First-principles data

formula, case, functional, remark, result
C_O defect near the interface between amorphous HfO2 and the amorphous InGaZnO4 beneath it, "d_int = 0.9 Å (in a-InGaZnO4, from interface #1)", HISS, one site in one model; a metastable level in HSE06; the glass itself may hold the carrier; includes a wider rearrangement of the stack; the same calculation in HSE06 missed its lab check, thermodynamic transition level ε(+3/+2) relative to the valence band maximum of amorphous InGaZnO4 3.15 eV; thermodynamic transition level ε(+1/0) relative to the valence band maximum of amorphous InGaZnO4 3.55 eV
N on O's site near the interface of amorphous SiO2 on amorphous InGaZnO4, "2.5 Å into the amorphous InGaZnO4 from interface 1, at a site bonded to 1 Ga + 1 In + 1 Zn", HSE06, one site in one model; the glass itself may hold the carrier; includes a wider rearrangement of the stack; not converged with the cell's size; an unsure charge correction; its depth differs with its charge; this method missed its lab check, thermodynamic transition level ε(+5/+2) relative to the valence band maximum of amorphous InGaZnO4 1.72 eV; conduction band minimum of amorphous InGaZnO4 minus the (+5/+2) charge transition level 0.91 eV; thermodynamic transition level ε(+5/+2) relative to the valence band maximum of amorphous SiO2 2.09 eV; conduction band minimum of amorphous SiO2 minus the (+5/+2) charge transition level 5.38 eV
N on O's site near the interface of amorphous Al2O3 on amorphous InGaZnO4, 6.5 Å into the amorphous InGaZnO4 from interface 1, HISS, one site in one model; a metastable level in HSE06; includes a wider rearrangement of the stack; its depth differs with its charge; the same calculation in HSE06 missed its lab check, thermodynamic transition level ε(+4/+3) relative to the valence band maximum of amorphous InGaZnO4 2.01 eV